Simulation summary

Ba2TbReO6 in Fm-3m
functional: DFT-r2SCAN
mean Bader basin volume (Ba): 22.8 Å³
mean Bader basin volume (Tb): 13.2 Å³
mean Bader basin volume (Re): 10.0 Å³
mean Bader basin volume (O): 13.3 Å³

C22H24N4O10 in P-1
functional: r2SCAN+rVV10
mean Bader basin volume (C): 8.4 Å³
mean Bader basin volume (H): 5.4 Å³
mean Bader basin volume (O): 17.5 Å³
mean Bader basin volume (N): 12.5 Å³

Cu3Tb3Sb4 in I-43d
functional: DFT-r2SCAN
mean Bader basin volume (Tb): 17.5 Å³
mean Bader basin volume (Cu): 15.8 Å³
mean Bader basin volume (Sb): 29.7 Å³

In5Rh2Ti4 in P2/m
functional: DFT-r2SCAN
mean Bader basin volume (Ti): 11.7 Å³
mean Bader basin volume (Rh): 20.5 Å³
mean Bader basin volume (In): 23.7 Å³

CuRa2TeO6 in C2/m
functional: r2SCAN+U
mean Bader basin volume (Ra): 25.5 Å³
mean Bader basin volume (Cu): 9.4 Å³
mean Bader basin volume (Te): 8.4 Å³
mean Bader basin volume (O): 13.3 Å³

MgBa2Se3 in Pnma
functional: r2SCAN+rVV10
mean Bader basin volume (Ba): 27.9 Å³
mean Bader basin volume (Mg): 6.6 Å³
mean Bader basin volume (Se): 40.4 Å³

Nb2Sr6O11 in P1
functional: DFT-r2SCAN
mean Bader basin volume (Sr): 16.9 Å³
mean Bader basin volume (Nb): 9.6 Å³
mean Bader basin volume (O): 15.6 Å³

SnLa5 in Cmmm
functional: DFT-r2SCAN
mean Bader basin volume (La): 32.7 Å³
mean Bader basin volume (Sn): 41.1 Å³

Lu2CaO4 in Pnma
functional: DFT-r2SCAN
mean Bader basin volume (Ca): 11.9 Å³
mean Bader basin volume (Lu): 11.7 Å³
mean Bader basin volume (O): 14.2 Å³

CoAgO3 in P-1
functional: r2SCAN+U
mean Bader basin volume (Ag): 13.3 Å³
mean Bader basin volume (Co): 7.2 Å³
mean Bader basin volume (O): 10.8 Å³

V2SbO6 in P4_2nm
functional: r2SCAN+U
mean Bader basin volume (V): 7.4 Å³
mean Bader basin volume (Sb): 9.0 Å³
mean Bader basin volume (O): 11.9 Å³

C12H20Cl8N2Ni3O2 in P-1
functional: r2SCAN+rVV10
mean Bader basin volume (N): 13.5 Å³
mean Bader basin volume (H): 5.0 Å³
mean Bader basin volume (Ni): 9.9 Å³
mean Bader basin volume (C): 10.5 Å³
mean Bader basin volume (O): 15.7 Å³
mean Bader basin volume (Cl): 28.0 Å³

BaMg2Sn2 in I4/mmm
functional: DFT-r2SCAN
mean Bader basin volume (Ba): 30.2 Å³
mean Bader basin volume (Mg): 8.6 Å³
mean Bader basin volume (Sn): 50.2 Å³

AlCoFeNb in F-43m
functional: DFT-r2SCAN
mean Bader basin volume (Nb): 13.6 Å³
mean Bader basin volume (Fe): 15.9 Å³
mean Bader basin volume (Co): 15.8 Å³
mean Bader basin volume (Al): 7.4 Å³

AuZr3C in Cmcm
functional: DFT-r2SCAN
mean Bader basin volume (Zr): 15.4 Å³
mean Bader basin volume (Au): 29.4 Å³
mean Bader basin volume (C): 15.3 Å³

AlZn2Ni6 in P-62m
functional: DFT-r2SCAN
mean Bader basin volume (Ni): 12.4 Å³
mean Bader basin volume (Zn): 11.0 Å³
mean Bader basin volume (Al): 5.1 Å³